Y$_{4}$CuAu$_{3}$ (Pmm2) | r2SCAN meta-GGA | imaginary part of the interband dielectric function at 3 eV: 5.6 | imaginary part of the interband dielectric function at 5 eV: 5.5
Rb$_{2}$Se$_{3}$O$_{7}$ (P$\bar{1}$) | HSE06 hybrid DFT | calculated VBM–CBM gap: 5.20 eV